Calculated properties

## single adatom of Al on a one-layer-thick WS$_2$ sheet, unreacted on the surface
HSE06+D3(BJ)//r2SCAN+rVV10 results
remark: the same calculation in r2SCAN+rVV10 missed its lab check; the program warned about an electronic state
adatom binding energy E$_b$, free-atom reference (positive = bound): 1.19 eV

## a single Mn adatom on monolayer MoS2, unreacted with the surface
r2SCAN+rVV10 results
remark: this method missed its lab check
adatom binding energy E$_b$, free-atom reference (positive = bound): 1.05 eV

## a single Mo adatom on Si(100)-(2×1), with one F on each dimer atom, including any reaction with the surface
rev-vdW-DF2 results
remark: the same calculation in r2SCAN+rVV10 missed its lab check; an atom lies within the surface; it reacts with the surface, and a lower structure may well be missing
adatom binding energy E$_b$, free-atom reference (positive = bound): 3.61 eV

## individual Pd atom on the (100) surface of Cu, unreacted on the surface
r2SCAN+rVV10 results
remark: this method missed its lab check
adatom binding energy E$_b$, free-atom reference (positive = bound): 3.98 eV

## adsorbed Ru monomer on Ge(100)-(2×1) with one H at each end of every surface dimer, including reactive configurations with the surface
HSE06+D3(BJ)//r2SCAN+rVV10 results
remark: the same calculation in r2SCAN+rVV10 missed its lab check; it reacts with the surface, and a lower structure may well be missing
adatom binding energy E$_b$, free-atom reference (positive = bound): 3.57 eV

## atomic Ru on single-layer graphene (isolated adatom), unreacted on the surface
rev-vdW-DF2 results
remark: the same calculation in r2SCAN+rVV10 missed its lab check
adatom binding energy E$_b$, free-atom reference (positive = bound): 1.83 eV

## individual Mo atom on the (111) surface of Rh, unreacted on the surface
r2SCAN+rVV10 results
remark: this method missed its lab check; the slab's magnetism may be an artefact
adatom binding energy E$_b$, free-atom reference (positive = bound): 4.52 eV

## single Cu adatom on uncoated TiN(100), unreacted on the surface
GGA-PBEsol results
remark: the same calculation in r2SCAN+rVV10 missed its lab check
adatom binding energy E$_b$, free-atom reference (positive = bound): 1.92 eV

## a single Ag adatom on Pt(111), unreacted with the surface
GGA-PBEsol results
remark: the same calculation in r2SCAN+rVV10 missed its lab check
adatom binding energy E$_b$, free-atom reference (positive = bound): 2.89 eV

## single Ag adatom on uncoated AlN(10$\bar{1}$0), unreacted on the surface
r2SCAN+rVV10 results
remark: this method missed its lab check
adatom binding energy E$_b$, free-atom reference (positive = bound): 1.68 eV

## single Cu adatom on uncoated GaN(10$\bar{1}$0), unreacted on the surface
rev-vdW-DF2 results
remark: the same calculation in r2SCAN+rVV10 missed its lab check
adatom binding energy E$_b$, free-atom reference (positive = bound): 2.19 eV

## single W adatom on 4H-SiC(0001), with one H on each top Si atom, including reactive configurations with the surface
r2SCAN+rVV10 results
remark: this method missed its lab check; it reacts with the surface, and a lower structure may well be missing
adatom binding energy E$_b$, free-atom reference (positive = bound): 2.82 eV

## single adatom of Mo on a one-layer-thick WSe$_2$ sheet, unreacted on the surface
HSE06+D3(BJ)//r2SCAN+rVV10 results
remark: the same calculation in r2SCAN+rVV10 missed its lab check
adatom binding energy E$_b$, free-atom reference (positive = bound): 1.01 eV

## individual rhenium atom on a bare (0001)-oriented alpha-Al$_2$O$_3$ substrate, unreacted on the surface
rev-vdW-DF2 results
remark: the same calculation in r2SCAN+rVV10 missed its lab check
adatom binding energy E$_b$, free-atom reference (positive = bound): 1.31 eV

## single Cu adatom on α-cristobalite SiO2(101) with 4.9 F per nm², unreacted on the surface
GGA-PBEsol results
remark: the same calculation in r2SCAN+rVV10 missed its lab check
adatom binding energy E$_b$, free-atom reference (positive = bound): 0.08 eV

## single Mo adatom on θ-TaN(0001), with a full layer of NH in the places of the next N, unreacted on the surface
r2SCAN+rVV10 results
remark: this method missed its lab check; rests on an intact structure that is metastable against reacting with the surface; the program warned about an electronic state; the slab's magnetism may be an artefact; an idealized termination
adatom binding energy E$_b$, free-atom reference (positive = bound): 2.76 eV